First-principles data

PBEsol ΔSCF on HSE06 geometries predicts that an In atom (bonded to 5 O at 2.04 to 2.23 Å; 2.4 Å from the defect's centre; 2.5 Å into the amorphous In3GaZn2O8 from the interface) at an O vacancy (charge +2; 1.6 Å into the amorphous In3GaZn2O8 from the interface) in a stack of a-HfO₂ on a-In₃GaZn₂O₈ (remark: atoms' shifts narrowly missed their lab check; one small model of the interface; includes a wider rearrangement of the stack) has a core-level In 3d binding-energy shift (relative to the same atom without the defect) of 0.59 eV, an initial-state part of the In 3d shift (relative to the same atom without the defect) of 0.64 eV and a final-state (screening) part of the In 3d shift (relative to the same atom without the defect) of -0.05 eV.

r²SCAN gives a Ga atom (bonded to 4 O; 3.89 Å from the defect) at interstitial H (charge +1; as a hydroxyl; nearest metals Zn at 2.3 Å, Zn at 2.3 Å, Zn at 2.5 Å, In at 2.6 Å and Ga at 2.9 Å) in am-InGaZnO₄ (remark: such values missed their lab check; a learned potential made the glass) a quadrupole coupling C_Q of ⁷¹Ga of 14.6 MHz and a field-gradient asymmetry η of 0.58.

r²SCAN+rVV10//rev-vdW-DF2 gives the reaction MoCl* + H* → Mo* + HCl* on Mo/Si-terminated tetragonal MoSi2(110) (remark: this method puts whole depositions too far uphill) a reaction energy (each species adsorbed separately) of 1.97 eV.

TASK on r²SCAN geometries predicts that SnO2 (P42/mnm) with Si on 2.08% of the Sn sites (5.7×10²⁰ cm⁻³) (periodic array of neutral dopants, at the undoped r2SCAN lattice, no spin-orbit coupling) (remark: not checked against measurements) has a shift of the valence band edge on doping (aligned at the host's cores) of 0.107 eV, a spectral weight kept by the valence band edge of 77 %, a share of the valence band edge on Si of 0.0 %, a shift of the conduction band edge on doping (aligned at the host's cores) of -0.024 eV, a spectral weight kept by the conduction band edge of 100 % and a share of the conduction band edge on Si of 0.6 %.

r²SCAN+rVV10//rev-vdW-DF2 gives C2 adspecies on the Al termination of Al₃Ti(110) (remark: the same calculation in rev-vdW-DF2 missed its lab check) a formation energy (against CH4(g) and H2(g)) of 4.02 eV.

r²SCAN gives Os on Ga's site in β-Ga2O3 (space group C2/m) (in its lowest form at each charge) (remark: the supercell may bias an open shell's anisotropy; not checked against measurements) a lowest principal value of the elastic dipole (positive if it expands the crystal) (charge +1, Fermi level at the valence band top) of 2.1 eV, a middle principal value of the elastic dipole (positive if it expands the crystal) (charge +1, Fermi level at the valence band top) of 3.9 eV and a highest principal value of the elastic dipole (positive if it expands the crystal) (charge +1, Fermi level at the valence band top) of 6.8 eV.

r²SCAN gives a Zn atom (bonded to 4 O; 3.16 Å from the defect) at an O vacancy (charge +2; the missing O was bonded to 1 Ga and 2 Zn; nearest metals Zn at 1.9 Å, Zn at 2.1 Å, Ga at 2.6 Å, Ga at 3.1 Å and Zn at 3.2 Å) in amorphous In-Ga-Zn oxide (In:Ga:Zn = 1:1:2) (remark: such values missed their lab check; a learned potential made the glass) a quadrupole coupling C_Q of ⁶⁷Zn of -26.2 MHz and a field-gradient asymmetry η of 0.29.

scalar-relativistic LDA gives the S + Pt system (two neutral atoms in free space) (collision: head-on, energy: CM frame, electronic state: lowest found) (remark: not checked against measurements) a distance of closest approach (at 300 eV) of 0.825 Å, a distance of closest approach (at 1000 eV) of 0.592 Å and a distance of closest approach (at 3000 eV) of 0.4174 Å.

r²SCAN-D4//ωB97X-D3(BJ) predicts that the gas-phase dissociative electron attachment e⁻ + iPr-amd → CH3CHNC(CH3)NCH(CH3)2⁻ + CH3 (parent molecule: the neutral radical of the N,N'-diisopropylacetamidinato ligand) (remark: not checked against measurements) has a thermochemical threshold energy at 0 K of 0.82 eV.

ωB97X-D3(BJ) predicts that gaseous Ir(C2H5)(MeCp)I has a dipole moment of 5.84 D.

ωB97X-D3(BJ) predicts that gaseous InH2(NMe3) (name: dihydrido(trimethylamine)indium) has a In-H distance (center to ligand) of 1.760 Å, a In-N distance of 2.385 Å, a H-In-H angle of 119 degrees and a H-In-N angle of 94 degrees.

r²SCAN+rVV10 predicts that interstitial Cr inside the layer in free-standing monolayer 2H-WSe2 (remark: the same atoms are lower as another defect; such values missed their lab check) has a transition level above valence band (0/-1) of 1.64 eV, a transition level below conduction band (0/-1) of 0.06 eV and a transition level relative to the vacuum level (0/-1) of -3.70 eV.

TASK on r²SCAN geometries gives hexagonal ZnO (P63mc) with Mo substituting for 2.78% of the Zn atoms (1.2×10²¹ cm⁻³) (periodic doping, neutral charge state, lattice vectors held at pristine r2SCAN values, 3m symmetry at the dopant, SOC off) (remark: not checked against measurements; dopant states pin the Fermi level, so the carrier count is an estimate) a mean energy of the lowest minority-spin Mo d level in the conduction band (above the valence band edge) of 4.20 eV, a bottom of the lowest minority-spin Mo d level in the conduction band (above the valence band edge) of 4.13 eV, a top of the lowest minority-spin Mo d level in the conduction band (above the valence band edge) of 4.44 eV, a filling of the lowest minority-spin Mo d level in the conduction band of 0.0 % and a share on Mo of the lowest minority-spin Mo d level in the conduction band of 75 %.

transition-state theory on r²SCAN+rVV10 predicts that tricarbonyl(1,3-cyclohexadiene)ruthenium adsorbed on a full inhibitor layer of bis(dimethylamino)dimethylsilane (bound by SiMe2(NMe2)2 + H* → SiC4H12N* + C2H7N; 2.1 per nm²) on amorphous SiO₂ surface bearing 4.1 OH groups per nm² (A = 1.45 nm², P = 10 Pa) (remark: not checked against measurements; one patch of a glass that a learned potential made; the slab has a lower form; with estimated vibrations) has a log10 of the equilibrium fractional coverage by the intact molecule, ignoring reactions (250 °C) of -7.9.

PBE0-D3(BJ) gives the gas-phase reaction P(OtBu)3 + H2O → P(OH)(OtBu)2 + tBuOH (remark: not checked against measurements; the barrier from the reactants' complex may be much higher) an activation enthalpy at 298 K (one step, from separated reactants) of 167.7 kJ/mol and an activation entropy at 298 K and 1 bar (one step, from separated reactants) of -163 J/(mol K).

scalar-relativistic r²SCAN predicts that an isolated pair of neutral La and Os atoms (lowest electronic state found, the interaction energy over the bare nuclei's repulsion) (remark: not checked against measurements) has a screening function (0.9 Å apart) of 0.00737 and a screening function (1 Å apart) of 0.00502.

ωB97M-V/SMD//B3LYP-D4 with no outer waters predicts that the aqueous conversion of [Co(C2H3O2)(H2O)5]⁺ (octahedral, quartet, ligand bound by 1 carboxyl O) to [Co(C2H3O2)(H2O)3]⁺ (trigonal bipyramidal, quartet, ligand bound by 2 carboxyl O) (balanced by liquid water; ligand, in any protonation state: acetate) (remark: not checked against measurements) has a standard Gibbs energy change at 25 °C of 16.7 kJ/mol.

PBEsol on HSE06 geometries predicts that the (Hᵢ + Hᵢ) complex in baddeleyite (zirconium(IV) oxide) (charge +1, spin 1/2, about C1 symmetry, nucleus: Zr with 7 O at 2.04 to 2.32 Å, 4.0 Å from the atom with the most spin) (remark: hardly checked against measurements for such a metal; this charge is never the stable one; the orbital term is left out, and may be large; the isotropic part lacks core polarization) has an axial ⁹¹Zr hyperfine coupling b (A∥ = a + 2b) of 1.21 MHz.

scalar-relativistic CCSD(T) predicts that an isolated pair of neutral Ti and Se atoms (lowest electronic state found, spin-unrestricted) (remark: unlike r2SCAN's) has a net number of unpaired spins (1.4 Å apart) of 0.00, a net number of unpaired spins (1.5 Å apart) of 0.00, a net number of unpaired spins (1.6 Å apart) of 0.00 and a net number of unpaired spins (1.8 Å apart) of 0.00.

r²SCAN+rVV10//rev-vdW-DF2 predicts that the reaction SiHF3* → SiHF2* + F* on Rh(211) (remark: the same calculation in rev-vdW-DF2 missed its lab check; it probably has a faster way to split; DFT didn't follow the whole path; the slab's lower magnetic state isn't used) has an activation barrier from the adsorbed reactant of 0.55 eV and an energy of the transition state relative to the gas-phase reactant of 0.18 eV.

DD-r²SCAN predicts that Be_C in 4H-carborundum (quasi-cubic C site, spin moment 0 μB in charge state +4 and 1 μB in charge state +3) (remark: it has rearranged away from the named sites; an unsure charge correction; such values missed their lab check) has a vertical emission energy if radiative (electron capture at charge +4) of 2.17 eV, a vertical photoionization energy (electron release from charge +3) of 3.25 eV, a vertical emission energy if radiative (hole capture at charge +3) of 0.25 eV and a vertical photoionization energy (hole release from charge +4) of 1.34 eV.

HSE06 on r²SCAN geometries gives interstitial N at the Lomer edge dislocation in Si (space group Fd-3m) (Burgers vector 1/2⟨110⟩, line along ⟨110⟩, glide plane (001), core structure: 5/7 ring, one defect per 15.4 Å of line) (remark: not checked against measurements; the crystal between the cell's cores is strongly sheared) a most stable charge state (at the core, Fermi level at mid-gap) of -1 e, a most stable charge state (in the bulk, Fermi level at mid-gap) of 0.00 e, a transition level above the bulk valence band (+1/-1, at the core) of 0.55 eV, a transition level above the bulk valence band (+1/0, in the bulk) of 0.52 eV and a transition level above the bulk valence band (0/-1, in the bulk) of 0.87 eV.

HSE06 on r²SCAN geometries gives a Zn atom (bonded to 4 O at 1.92 to 2.03 Å) in amorphous oxide with a metal composition of In:Ga:Zn = 3:1:1 (undefected host, quenched structure no. 3) (remark: such values missed their lab check; a learned potential made the glass; the sign means little, as η is near 1) a quadrupole coupling C_Q of ⁶⁷Zn of -12.2 MHz.

PBEsol (partly with r²SCAN force constants) + T-matrix and Boltzmann transport gives Hᵢ in zinc-blende indium monoarsenide (net charge +1 per defect, number density 1 x 10^20/cm^3, scattering by free charge carriers excluded) (remark: the same calculation in r2SCAN missed its lab check on dopants that give free carriers; the defect's scattering is probably a little low; the host's gap nearly or wholly closes in this functional; rough, as an atom is too loosely held to be harmonic) a lattice thermal conductivity at 300 K (with only the defect's force-constant change, as if it had no mass) of 10.3 W/(m K).

PBEsol ΔSCF on r²SCAN+rVV10 geometries predicts that a C atom (bonded to H and 2 C, and to Co of the surface; one of 2 alike) of intact adsorbed CpH on CoSi₂(111) without adsorbates, its outer trilayer consisting of one Co plane between two Si planes (surface coverage 0.91 nm⁻²) (remark: its lab check passed, but had no case like this) has a core-level C 1s binding energy (from the Fermi level, calibrated to one measured line) of 284.15 eV.

RPBE gives Zr_Ni in MnP-type nickel monosilicide (remark: not checked against measurements) a relaxation volume of 16.6 Å³, a slope of the formation energy with tensile biaxial strain in the (001) plane of -139 meV/% and a slope of the formation energy with tensile strain under uniaxial stress along [100] of -47 meV/%.

HSE predicts that AlN (wurtzite), Ca content 12.5% and Ti content 12.5% of cation sites (fully relaxed, single Al₃₆Ca₆Ti₆N₄₈ SQS, single domain) (remark: not checked against measurements) has a piezoelectric constant e33 of 1.66 C/m², a piezoelectric constant e31 of -0.51 C/m², a piezoelectric constant e15 of -0.27 C/m² and a piezoelectric constant e31,f of a clamped film of -1.23 C/m².

r²SCAN on HSE06 geometries predicts that the (V_O + F_O) complex in monoclinic hafnium(IV) oxide (q = -2, S = 1/2, 4-fold and 3-fold coordinated O sites with mean Hf–O distances of 2.20 and 2.08 Å, approximate C1 symmetry) has a net spin on all the F atoms of 0.00 electrons, a net spin on all the Hf atoms of 0.68 electrons and a net spin on all the O atoms of 0.32 electrons.

ωB97M-V/SMD//B3LYP-D4 gives the Si-N cleavage reaction in the SiN_x wet etch by aqueous HCl (model cluster Si(NH₂)₂(OH)-NHSiH₃) (explicit solvation by 3 extra waters, 1 molar etchant in preassociated form, associative channel) (remark: this method missed its lab check) an electronic energy of the reactant complex relative to the separated reactants of -95.7 kJ/mol, an electronic energy of the first transition state relative to the separated reactants (Si-O forms and 3 H transfers) of -38.0 kJ/mol, an electronic energy of the first intermediate relative to the separated reactants (adduct) of -157.4 kJ/mol, an electronic energy of the second transition state relative to the separated reactants (3 H transfers) of -62.2 kJ/mol, an electronic energy of the second intermediate relative to the separated reactants (adduct) of -131.4 kJ/mol and an electronic energy of the third transition state relative to the separated reactants (Si-Cl forms) of -63.4 kJ/mol.

scalar-relativistic PBE0 gives the C + Hf system (two neutral atoms in free space) (lowest-energy state found, with respect to the isolated atoms) (remark: not checked against measurements) an interaction energy (0.5 Å apart) of 656.5 eV, an interaction energy (0.6 Å apart) of 365.2 eV and an interaction energy (0.7 Å apart) of 209.0 eV.

RPBE//rev-vdW-DF2 gives the reaction CH3CH* → CH3C* + H* on Ni(111) (remark: not checked against measurements) a reaction energy (each species adsorbed separately) of -0.59 eV.

rev-vdW-DF2//r²SCAN+rVV10 gives the reaction RuO4 → RuO3* + O* at a full inhibitor layer of 2,2,6,6-tetramethyl-3,5-heptanedione (enol) (bound by Hthd → C11H19O2* + ½ H2; 1.9 per nm²) on Ru (0001), bare (simulation cell cross-section 1.57 nm²) (remark: not checked against measurements; from a constrained structure, not a true saddle; the inhibitors move aside, over an unknown barrier; the top may be a constrained point on the way into the layer) a transition-state energy (relative to the separated reactants) of -0.59 eV and a shift of the transition-state energy by the inhibitor (inhibited less uninhibited surface, each at its best site) of 3.95 eV.